Computed values

According to harmonic transition-state theory on r2SCAN+rVV10//rev-vdW-DF2, the reaction CH3OH* → CH2OH* + H* on Mo(321) precovered with 9.0 CO per nm² (1.11 nm² cell) (remark: the same calculation in rev-vdW-DF2 missed its lab check on clean surfaces' barriers; the layer rearranges into a higher form than its reference, and a lower one may exist; the layer has a lower arrangement that the search missed; the search may have missed a lower arrangement of the layer) has a log10 of the reverse rate coefficient in s⁻¹ per surface site at 300 °C, for unit coverages of the reacting species of 3.8.

At the harmonic transition-state theory on r2SCAN+rVV10//rev-vdW-DF2 level, hfac* + H2O* → Hhfac* + OH* on Rh(100) (Hhfac: hexafluoroacetylacetone (enol), hfac: hexafluoroacetylacetonate) (remark: the same calculation in rev-vdW-DF2 missed its lab check on barriers) shows a log10 of the reverse rate coefficient in s⁻¹ per surface site at 300 °C, for unit coverages of the reacting species of 9.6.

According to harmonic transition-state theory on optB88-vdW//rev-vdW-DF2, the elementary step SiH2I2* → SiHI2* + H* on the Si termination of NiSi2(111) at 15.6 nm⁻² Ni precoverage (1.15 nm² cell) (remark: the same calculation in rev-vdW-DF2 missed its lab check on clean surfaces' barriers) has a log10 of the reverse rate coefficient in s⁻¹ per surface site at 300 °C, for unit coverages of the reacting species of 13.1 and a log10 of the reaction probability per incident gas molecule at 300 °C of 0.0.

At the harmonic transition-state theory on r2SCAN+rVV10//rev-vdW-DF2 level, the reaction [CH3][N]1[SiH]2[N]([CH3])[C]12[CH3]* → [CH3][N]1[Si]2[N]([CH3])[C]12[CH3]* + H* on Ni(111) (remark: the same calculation in rev-vdW-DF2 missed its lab check on barriers; it probably has a faster way to split) shows a log10 of the reverse rate coefficient in s⁻¹ per surface site at 300 °C, for unit coverages of the reacting species of 10.6 and a log10 of the reaction probability per incident gas molecule at 300 °C of 0.0.

At the harmonic transition-state theory on rev-vdW-DF2 level, the reaction W(CH3)* → W* + CH3* on Si-terminated tetragonal WSi2(112) precovered with 4.8 CH per nm² (1.24 nm² cell) (remark: this method missed its lab check on clean surfaces' barriers; the layer rearranges into a higher form than its reference, and a lower one may exist; the surface itself rearranges; only an estimate, as no saddle converged) shows a log10 of the reverse rate coefficient in s⁻¹ per surface site at 300 °C, for unit coverages of the reacting species of -1.3.

At the harmonic transition-state theory on r2SCAN+rVV10//rev-vdW-DF2 level, the reaction Si2H6* + Cl* → SiH3SiH2* + HCl* on Ru/Si-terminated CsCl-type RuSi(110) precovered with 7.2 Cl per nm² (0.97 nm² cell) (remark: the same calculation in rev-vdW-DF2 missed its lab check on clean surfaces' barriers; an adsorbed state may be short-lived; the surface itself rearranges; an adsorbate has partly split; the barrier may be far too high, as the path may not begin at the reactant's lowest pose; the layer rearranges into a higher form than its reference, and a lower one may exist) shows a log10 of the reverse rate coefficient in s⁻¹ per surface site at 300 °C, for unit coverages of the reacting species of 4.0.

According to harmonic transition-state theory on r2SCAN+rVV10//rev-vdW-DF2, the reaction Ir(hfac)(CO)2* → Ir(hfac)(CO)* + CO* on Ir(100) (hfac: hexafluoroacetylacetonate) (remark: the same calculation in rev-vdW-DF2 missed its lab check on barriers; a bond is so stretched that an adsorbate may be little more than its pieces; the barrier may be too low, as DFT didn't follow the whole path; it probably has a faster way to split) has a log10 of the reverse rate coefficient in s⁻¹ per surface site at 300 °C, for unit coverages of the reacting species of 2.7.

According to harmonic transition-state theory on r2SCAN+rVV10//rev-vdW-DF2, the reaction Si2H6* → 2 SiH3* on Ru(10-15) precovered with 2.4 Me-amd per nm² (1.69 nm² cell, Me-amd: N,N'-dimethylacetamidinate) (remark: the same calculation in rev-vdW-DF2 missed its lab check on clean surfaces' barriers; an adsorbed state may be short-lived; the barrier may be far too high, as the path may not begin at the reactant's lowest pose; only an estimate, as no saddle converged) has a log10 of the reverse rate coefficient in s⁻¹ per surface site at 300 °C, for unit coverages of the reacting species of 1.4.

According to harmonic transition-state theory on r2SCAN+rVV10//rev-vdW-DF2, the Si3H8* → SiH3SiHSiH3* + H* step on Ni-terminated δ-Ni2Si(100), indexed with b < a < c, at an Cl precoverage of 5.7 nm⁻² (1.05 nm² cell) (remark: the same calculation in rev-vdW-DF2 missed its lab check on clean surfaces' barriers) has a log10 of the reverse rate coefficient in s⁻¹ per surface site at 300 °C, for unit coverages of the reacting species of 6.2 and a log10 γ (reaction probability per gas-phase collision with the surface, no blocking by the layer, 300 °C) of 0.0.

At the harmonic transition-state theory on r2SCAN+rVV10//rev-vdW-DF2 level, the reaction AlClI2* → AlI2* + Cl* on Al-terminated NiAl(100) (remark: the same calculation in rev-vdW-DF2 missed its lab check on barriers; an adsorbate has partly split) shows a log10 of the reverse rate coefficient in s⁻¹ per surface site at 300 °C, for unit coverages of the reacting species of 7.9.

According to harmonic transition-state theory on r2SCAN+rVV10//rev-vdW-DF2, the Si3H8* + F* → SiH3SiH2SiH2* + HF* step on C54-structured TiSi2(131) with Si/Ti termination, Miller indices referred to axes a < b < c (remark: the same calculation in rev-vdW-DF2 missed its lab check on barriers; a bond is so stretched that an adsorbate may be little more than its pieces; only an estimate, as no saddle converged; further bonds break past the saddle) has a log10 of the reverse rate coefficient in s⁻¹ per surface site at 300 °C, for unit coverages of the reacting species of 2.6.

According to harmonic transition-state theory on rev-vdW-DF2, Si3H8* → SiH3SiH2* + SiH3* on CoSi2(111) with Si termination and a PF3 precoverage of 1.8 per nm² (1.12 nm² cell) (remark: this method missed its lab check on clean surfaces' barriers; an adsorbed state may be short-lived) has a log10 of the reverse rate coefficient in s⁻¹ per surface site at 300 °C, for unit coverages of the reacting species of -5.8.

At the harmonic transition-state theory on RPBE//rev-vdW-DF2 level, the surface step SiCl3OC(CH3)(CHC(CH3)(O))* → acac* + SiCl3* on the Ni/Si-terminated NiSi(010) surface (axes b < a < c) (acac: acetylacetonate) (remark: the path may rise further; may include a sideways shift of the top layer, which this method favours; only an estimate, as no saddle converged) shows a log10 of the reverse rate coefficient in s⁻¹ per surface site at 300 °C, for unit coverages of the reacting species of -1.7 and a log10 of the reaction probability per incident gas molecule at 300 °C of -9.0.

At the harmonic transition-state theory on RPBE//rev-vdW-DF2 level, the reaction SiH2Cl2* → SiHCl2* + H* on Si-terminated PtSi(011) (axes b < a < c) precovered with 5.1 F per nm² (1.58 nm² cell) shows a log10 of the reverse rate coefficient in s⁻¹ per surface site at 300 °C, for unit coverages of the reacting species of 9.8.

According to harmonic transition-state theory on r2SCAN+rVV10//rev-vdW-DF2, the reaction Cu(dmap)2* + H* → Cu(dmap)* + Hdmap* on Al-terminated θ-CuAl2(001) (Hdmap: 1-dimethylamino-2-propanol, dmap: 1-dimethylamino-2-propoxide) (remark: the same calculation in rev-vdW-DF2 missed its lab check on barriers) has a log10 of the reverse rate coefficient in s⁻¹ per surface site at 300 °C, for unit coverages of the reacting species of 5.4.

At the harmonic transition-state theory on rev-vdW-DF2 level, the reaction HI* + O* → OH* + I* on Si/Ti-terminated Ti5Si3(0001) (remark: this method missed its lab check on barriers; the program warned about an electronic state; the barrier may be far too high, as the path may not begin at the reactant's lowest pose) shows a log10 of the reverse rate coefficient in s⁻¹ per surface site at 300 °C, for unit coverages of the reacting species of -0.3.